Calculated properties

We ran rev-vdW-DF2//r2SCAN+rVV10 on the reaction Hf(NEtMe)4 → Hf(NEtMe)3* + NEtMe* (Hf(NEtMe)4 = tetrakis(ethylmethylamido)hafnium) on amorphous HfO2 with 6.7 OH per nm² (1.19 nm² cell) (remark: r2SCAN+rVV10 missed its lab check on barriers; one patch of a glass that a learned potential made) and found that its saddle-point energy relative to the isolated reactants is -0.39 eV.